| formula | space group | system | theory | result |
|---|---|---|---|---|
| Mn2Co4GeSb | R-3m | -3% biaxial strain in the (0001) plane | DFT-LDA | unit-cell edge length a 3.927 angstrom; unit-cell edge length c 20.48 angstrom; D_calc 9.835 g/cc; average nearest-neighbor distance 2.404 angstrom; distance from germanium to the closest atom in its first coordination shell 2.394 angstrom; distance from Ge to its farthest first-shell neighbor 2.400 angstrom |
| ordered In2S0.5Se0.5Te2 | C2/m | at 4 GPa | PBE+D3(BJ) | unit-cell edge length a 18.09 angstrom; lattice parameter b 4.073 angstrom; unit-cell edge length c 7.040 angstrom; D_calc 6.977 g/cc; average nearest-neighbor distance 2.841 angstrom |
| ordered Ga0.4Al0.6Sb | I-4m2 | at 6 GPa | GGA-PBE | unit-cell edge length a 4.273 angstrom; unit-cell edge length c 29.91 angstrom; D_calc 5.043 g/cc; average nearest-neighbor distance 2.607 angstrom |
| Pb2BiTaO6 | P4/mmm | - | DFT-LDA | unit-cell edge length a 4.176 angstrom; unit-cell edge length c 8.398 angstrom; D_calc 10.21 g/cc; average nearest-neighbor distance 2.210 angstrom |